At the DFT (r2SCAN) level, L12 TiIr3 (space group Pm-3m, no. 221) shows a net magnetization of 0.00 Bohr magnetons per atom.
According to r2SCAN+U, Lu3Cr2F15 (space group R-3m) (remark: the magnetic order is undecided) has a net magnetization of 0.00 Bohr magnetons per atom.
At the r2SCAN+U level, NaNiMnO4 (space group P21/m, no. 11) (remark: the magnetic order is undecided) shows a net magnetization of 0.57 Bohr magnetons per atom.
According to DFT (PBE), MgIn3 (space group P63/mmc) has a net magnetization of 0.00 Bohr magnetons per atom.
At the DFT (r2SCAN) level, TlNp2O6 (space group P4bm, no. 100) (remark: the magnetic order is undecided) shows a net magnetization of 0.00 Bohr magnetons per atom.
At the DFT (r2SCAN) level, LuY3 (space group Pm-3m, no. 221) shows a net magnetization of 0.00 Bohr magnetons per atom.
At the r2SCAN+D4 level, NbTeSe (space group Pmmn) shows a net magnetization of 0.00 Bohr magnetons per atom.
According to DFT (PBE), arsenic (space group I4/mmm, no. 139) has a net magnetization of 0.00 Bohr magnetons per atom.
At the DFT (r2SCAN) level, CsAgCl2 (space group C2/c, no. 15) shows a net magnetization of 0.00 Bohr magnetons per atom.
Experimentally, Y2Ni17 (P63/mmc) has a saturation moment per atom of 0.26 μB. According to DFT (PBE), Y2Ni17 (space group R-3m, no. 166) has a net magnetization of 0.37 Bohr magnetons per atom.
At the DFT (PBE) level, vanadium monosulfide (space group P63mc, no. 186) shows a net magnetization of 0.00 Bohr magnetons per atom.
At the r2SCAN+rVV10 level, AuInTe2 (space group P-42m, no. 111) shows a net magnetization of 0.00 Bohr magnetons per atom.